Simulation summary

Within r2SCAN, AlScGe [Cmcm, no. 63] is found to have a r2SCAN square-wire resistivity ρ (w = 8 nm, T = 300 K) of 31.1 μΩ cm. Pt4Sr4SiP3 [R3, no. 146] was studied in r2SCAN, where its r2SCAN square-wire resistivity ρ (w = 8 nm, T = 300 K) equals 235.0 μΩ cm. Within r2SCAN, Hf2CP [P63/mmc] is found to have a r2SCAN square-wire resistivity ρ (w = 8 nm, T = 300 K) of 28.2 μΩ cm. Within r2SCAN, CuLi2Si2 [I4_1/amd, no. 141] is found to have a r2SCAN square-wire resistivity ρ (w = 8 nm, T = 300 K) of 26.6 μΩ cm. Within r2SCAN, Li2PdAu [Fm-3m] is found to have a r2SCAN square-wire resistivity ρ (w = 8 nm, T = 300 K) of 14.9 μΩ cm. CrB-type HfAl [Cmcm] was studied in r2SCAN, where its r2SCAN square-wire resistivity ρ (w = 8 nm, T = 300 K) equals 19.6 μΩ cm.